DFT results

Q: What does r²SCAN give for the (100) surface of Co3Ir in C2/m (slab: large)?
A: The O adsorption energy (r2SCAN) is -0.70 eV.

Task: estimate the r²SCAN result for Sc4ZrN4 in R-3m.
Answer: elastic shear modulus 94 GPa and Young modulus 236 GPa

Q: What does G0W0@r²SCAN (with r²SCAN's spin-orbit coupling added) give for AgBi2O2(PO4) in P21?
A: The computed minimum direct band gap (G0W0+SOC) is 3.91 eV and the computed difference between the direct and fundamental band gaps (G0W0+SOC) is 0.02 eV.

Task: estimate the r²SCAN result for Nb2Fe2CoSi in Cmcm.
Answer: net spin moment 0.0 μB per atom

Task: estimate the r²SCAN+rVV10 result for a neutral B vacancy in NH4Be2(BO3)F2 in R3.
Answer: ΔM_tot per vacancy 1 Bohr magnetons

Task: estimate the r²SCAN result for Sr2Ge4TeO12 in P4/nbm.
Answer: net spin moment 0.0 μB per atom

Q: What does r²SCAN give for the (001) surface of TiZnSb in P4/nmm (slab: large)?
A: The H adsorption energy (r2SCAN) is 0.41 eV, the energy of adsorption of CH3 (r²SCAN meta-GGA) is 0.97 eV and the E_ads(H) − E_ads(CH3) (r²SCAN) is -0.57 eV.

Q: What does r²SCAN+rVV10 give for the cadmium zinc telluride Cd2ZnTe3 in Cc?
A: The elastic shear modulus is 17 GPa and the Young modulus is 45 GPa.